DFT results

WMoSiGe3 (010) (space group Cm, No. 8) (film thickness 4.9 Å) was studied in r²SCAN, where its mean nearest-neighbor separation equals 2.509 Å, its z_max − z_min of the slab's atomic positions equals 3.655 Å and its shortest interatomic distance equals 2.349 Å. NpAsTe (100) (space group P4/nmm, No. 129) (film thickness 8.1 Å) was studied in PBEsol, where its mean nearest-neighbor separation equals 2.858 Å, its z_max − z_min of the slab's atomic positions equals 6.704 Å and its shortest interatomic distance equals 2.675 Å. Within r²SCAN, MgCd3ZnTe5 (11-20) (space group R3m, No. 160) (film thickness 4.5 Å) is found to have a mean nearest-neighbor separation of 2.698 Å, a z_max − z_min of the slab's atomic positions of 2.894 Å and a shortest interatomic distance of 2.569 Å. Within r²SCAN, Sc3FeGa3Sn2 (10-10) (space group P-62m, No. 189) (film thickness 6.0 Å) is found to have a mean nearest-neighbor separation of 2.600 Å, a z_max − z_min of the slab's atomic positions of 4.588 Å and a shortest interatomic distance of 2.421 Å.